Within PBEsol, a 2D form of PbBi2Te4 (remark: without LO-TO splitting) is found to have a highest zone-center phonon of 144 cm⁻¹.
Within PBEsol, RbP3C5 (space group Amm2, no. 38) is found to have a volume of 19.0 Å³ per atom.
alpha-cristobalite SiO2 (space group P41212) was studied in SevenNet-l3i5 (machine-learned potential), where its energy relative to the C2/c structure equals -1.86 meV/atom.
Within GFN1-xTB (tight binding), ordered Ga0.75Al0.25N (space group P3m1, no. 156) is found to have a volume of 12.8 Å³ per atom.
Within PBEsol, Ba3ZrNb2O9 (space group P4/mmm, no. 123) (at the lattice parameters of Ba3ZrTi2O9) is found to have a mean distance to the nearest neighbour of 2.188 Å and a mean distance from the Nb site to its 6 nearest neighbours of 2.022 Å.
Within LDA, a 2D form of molybdenum trisulphide is found to have a calculated band gap of 1.04 eV.
Within PET-OMAD-S (machine-learned potential), CSi9 (space group R3m, no. 160) is found to have a volume of 18.0 Å³ per atom.
NiIn2 (space group P-3m1) was studied in MACE-MPA-0 (machine-learned potential), where its lowest optical phonon at the zone centre (negative if imaginary) equals 66.22 cm⁻¹.
Within PET-OMat-S (machine-learned potential), C7Sn (space group P3m1, no. 156) is found to have a volume of 8.3 Å³ per atom.
WMoSSe3 (space group Pmn21) was studied in PBE+D3(BJ), where its formation energy equals -0.70 eV per atom.
Within r²SCAN, Ti4NbN5 (space group C2/m, no. 12) (under biaxial strain of +2% in the (010) plane) is found to have a volume of 10.0 Å³ per atom.
WMoO4 (space group P-3m1) was studied in PBE+D3(BJ), where its bulk modulus equals 106 GPa.
Within MACE-MPA-0 (machine-learned potential), HgSnSTe (space group R3m, no. 160) is found to have an elastic constant C11 of 49.18 GPa, an elastic constant C12 of 53.44 GPa, an elastic constant C13 of 39.15 GPa, an elastic constant C33 of 65.68 GPa and an elastic constant C44 of -15.34 GPa.
Within PBE, ordered Mg0.5Zn0.5O (space group P-4m2, no. 115) ((100)-plane biaxial strain: +2.4%, cell clamped out of plane) (remark: without LO-TO splitting) is found to have a highest zone-center phonon of 486 cm⁻¹.
Within PET-MAD-S 1.6 (machine-learned potential), Ga2AlSb3 (space group P3m1) (+1% biaxial strain in the (10-10) plane) is found to have a volume of 29.6 Å³ per atom.
Within PBEsol, ScFeS3 (space group Pm-3m, no. 221) is found to have a density of 3.801 g/cm³, a mean distance to the nearest neighbour of 2.390 Å, a lattice constant a of 4.415 Å and a mean distance from the Sc site to its 12 nearest neighbours of 3.122 Å.